[r2SCAN+rVV10] cubic PbSe (100) on a rhombohedral Bi2GeTe4 (0001) substrate, fit 2: ideal work of separation (W_sep) = 0.327 J/m², shortest interfacial contact distance = 3.56 Å, interfacial dipole shift = -0.141 eV
[r2SCAN+rVV10] D022 NbGa3 (112) on a cubic SrO (100) substrate (remark: this method failed a lab check: work of separation): ideal work of separation (W_sep) = 0.916 J/m²